Simulation summary

Q: What does r2SCAN meta-GGA give for a (100)-oriented Al4 Fe1 Mn1 surface (P4/mmm, tetragonal) (FeAl$_{2}$-terminated, with MnAl$_{2}$ beneath and, on the other side, MnAl$_{2}$-terminated, with FeAl$_{2}$ beneath)?
A: The γ$_{avg}$ is 1.98 J/m2 and the average of the principal surface stresses (mean of both faces, tension positive) is 2.1 N/m.

Task: estimate the HSE06 hybrid DFT result for Ta on Ti's site in Ba2TiS4 (P21/m) (remark: further charges may be stable).
Answer: E(0/+1) - E$_{VBM}$ 2.86 eV and E$_{CBM}$ - E(0/+1) 0.44 eV

Q: What does r²SCAN+U give for a (100)-oriented Mn1 O8 Sb2 Ti1 surface (Cmmm, orthorhombic) (terminated by 2 O, with MnTiSb$_{2}$O$_{4}$ beneath)?
A: The surface energy is 1.34 J/m2.

Task: estimate the HSE06 hybrid DFT result for a (100)-oriented O4 Rh1 Ta1 surface (I4$_{1}$md, tetragonal) (O-terminated, with RhTaO$_{2}$ beneath, from the bulk band edges).
Answer: CBM depth below vacuum 4.77 eV

Task: estimate the DD-RSH-CAM result for Te on Cd's site in Cd4TeSe3 (P-43m).
Answer: E(+1/+2) - E$_{VBM}$ 0.63 eV, E$_{CBM}$ - E(+1/+2) 1.21 eV, E(0/+1) - E$_{VBM}$ 0.87 eV and E$_{CBM}$ - E(0/+1) 0.97 eV

Task: estimate the r2SCAN meta-GGA result for the complex formed by tin-site tantalum and an oxygen monovacancy in cassiterite (SnO$_{2}$).
Answer: binding energy E$_{b}$ ($\mathrm{Ta_{Sn}}$[+1] + $\mathrm{V_{O}}$[+2] ⇌ ($\mathrm{Ta_{Sn}}$–$\mathrm{V_{O}}$)[+3], energy released on pairing) -0.75 eV and binding energy E$_{b}$ ($\mathrm{Ta_{Sn}}$[+1] + $\mathrm{V_{O}}$[0] ⇌ ($\mathrm{Ta_{Sn}}$–$\mathrm{V_{O}}$)[+1], energy released on pairing) -0.46 eV

Task: estimate the r²SCAN+rVV10 with HSE06 band edges result for Sn on Sb's site in tetradymite-type Sb2Te2Se (R-3m) (in the growth that favours it most).
Answer: defect formation energy at mid-gap -0.06 eV

Q: What does r2SCAN meta-GGA give for the (100) surface of L10 MnGa (P4/mmm) (ending in Mn over Ga)?
A: The workfunction is 3.81 eV.